At the CCSD(T)//ωB97X-D3(BJ) level, the gas-phase dissociative ionization e⁻ + InF2(OH) → InF(OH) + F⁺ + 2 e⁻ (remark: not checked against measurements) shows an Eth (thermochemical, 0 K) of 21.86 eV. According to PBE0-D3(BJ)//ωB97X-D3(BJ), the gas-phase dissociative electron attachment e⁻ + HfBr(NMe2)2 → Hf(NMe2)2 + Br⁻ (remark: not checked against measurements) has an Eth (thermochemical, 0 K) of 1.39 eV. According to PBE0-D3(BJ)//ωB97X-D3(BJ), the gas-phase dissociative electron attachment e⁻ + Si(iPr)3 → Si(iPr)2 + iPr⁻ (remark: not checked against measurements) has an Eth (thermochemical, 0 K) of 2.80 eV. At the PBE0-D3(BJ)//ωB97X-D3(BJ) level, the gas-phase dissociative electron attachment e⁻ + SbCl2(SMe) → SbCl2⁻ + SMe (remark: not checked against measurements; a ground state's spin is unsure) shows an Eth (thermochemical, 0 K) of 0.72 eV. According to B2GP-PLYP-D3(BJ)//ωB97X-D3(BJ), the gas-phase dissociative electron attachment e⁻ + InMe2(NiPr2) → InMe2 + NiPr2⁻ (remark: not checked against measurements) has an Eth (thermochemical, 0 K) of 1.99 eV. At the ωB97M-V//ωB97X-D3(BJ) level, the gas-phase ion-pair formation e⁻ + SiHBrI → SiBrI⁺ + H⁻ + e⁻ (remark: not checked against measurements) shows an Eth (thermochemical, 0 K) of 10.18 eV. At the CCSD(T)//ωB97X-D3(BJ) level, the gas-phase dissociative ionization e⁻ + Cu(CNMe) → Cu + CNMe⁺ + 2 e⁻ (CNMe: methyl isocyanide) (remark: not checked against measurements) shows an Eth (thermochemical, 0 K) of 12.10 eV. According to r²SCAN-D4//ωB97X-D3(BJ), the gas-phase dissociative ionization e⁻ + BBr3(SMe2) → BBr2(SMe2)⁺ + Br + 2 e⁻ (remark: not checked against measurements) has an Eth (thermochemical, 0 K) of 9.55 eV.